DFT results

BaAu2O2 (space group I41/amd), neutral Ba vacancy (V_Ba), 30-atom supercell, elemental reference states; DFT-LDA (remark: doubtful: it includes the strain energy of another functional's geometry); formation energy E_f 6.10 eV
CoPt6Sn (space group P4/mmm), neutral Pt on the Co site (Pt_Co), 32-atom supercell, elemental reference states; MACE-MPA-0 (machine-learned potential); formation energy E_f 0.24 eV